{"formula": "HfZrTaTe6", "sg": "No. 8", "xc": "HISS", "remark": "doubtful: it includes the strain energy of another functional's geometry", "enthalpy of mixing ΔH_mix from the C2/m end members Hf2TaTe6 and Zr2TaTe6 [meV per atom]": -0.311}